GGA-PBE predicts that CdZnW2O8 (space group P2) (applied [001]–[010] shear of +1.5%) has a strain energy of 0.406 meV/atom and a shearing stress (τ) of 0.729 GPa. PET-MAD-S 1.6 (machine-learned potential) predicts that CoGe2 (space group Cmce) (biaxially strained by -0.5% in the (001) plane) has a strain energy of 0.572 meV/atom and a half-trace of the in-plane stress tensor (compression negative) of -1.267 GPa. PET-OMAD-S (machine-learned potential) predicts that Ga5P2As2Sb (space group R3m) (biaxially strained by -3% in the (0001) plane) has a strain energy of 19.00 meV/atom and a half-trace of the in-plane stress tensor (compression negative) of -4.685 GPa. SevenNet-0 (machine-learned potential) gives a 2D sheet of Hf2TiSnS8 (isotropic in-plane strain of +3.2%) a strain energy of 16.88 meV/atom and a mean normal membrane stress (tension positive) of 2.119 N/m. Stillinger-Weber (force field) predicts that CdZn5S5Se (space group P3m1) (biaxially strained by +1% in the (11-20) plane) has a strain energy of 1.670 meV/atom and a half-trace of the in-plane stress tensor (compression negative) of 1.237 GPa. GGA-PBEsol gives InGaAl2N4 (space group P-42m) (applied [110]–[001] shear of +6.75%) a strain energy of 22.18 meV/atom and a shearing stress (τ) of 8.909 GPa. GFN1-xTB (tight binding) gives ordered Ga0.25Al0.75As (space group Pm) (applied [001]–[100] shear of +0.75%) a strain energy of 0.088 meV/atom and a shearing stress (τ) of 0.172 GPa. r2SCAN meta-GGA predicts that a sheet of GeSb2Te4 (-1% uniaxial strain in its plane, at right angles to a shortest lattice vector) has a strain energy of 0.727 meV/atom and a σ2D (uniaxial, tensile positive) of -0.950 N/m. r²SCAN+rVV10 predicts that Pb2ZrTiO6 (space group P4mm) (+2.4% biaxial strain parallel to (001), zero out-of-plane strain) has a strain energy of 15.62 meV/atom and a half-trace of the in-plane stress tensor (compression negative) of 7.264 GPa. PET-OMat-S+D3(BJ) (machine-learned potential) gives WS2 (space group P63/mmc) (+0.5% biaxial strain in the (0001) plane) a strain energy of 0.744 meV/atom and a half-trace of the in-plane stress tensor (compression negative) of 1.335 GPa. GGA-PBEsol gives anatase (TiO2) (-1% [110] uniaxial strain) a strain energy of 0.615 meV/atom and a σ (uniaxial, tension positive) of -1.675 GPa. PBEsol+D3 gives Cu3In2AlO6 (space group C2/m) (uniaxial strain ∥ [001]: +4.5%, transverse dimensions constant) a strain energy of 19.25 meV/atom and a σ (uniaxial, tension positive) of 10.79 GPa.